Computed values

We ran OFR2 on Au2SbAsS4 (P1) (remark: doubtful: the cell and its end members may not have kept one structure) and found that its energy of mixing from AuSbS2 and AuAsS2 in the P-1 structure is 4.177 meV/atom.